Calculated properties

Crystal & Space group & Functional & Result \\
\hline
Cs2AuF & No. 63 & DD-r2SCANH & calculated direct band gap 1.120 eV \\
Hf2Au3Ag & No. 99 & PET-OMat-S (machine-learned potential) & modulus of rigidity (Hill average) 37.94 GPa; E_VRH 104.7 GPa; second-order elastic constant C11 162.8 GPa; second-order elastic constant C12 150.8 GPa; second-order elastic constant C13 107.0 GPa; second-order elastic constant C33 249.9 GPa \\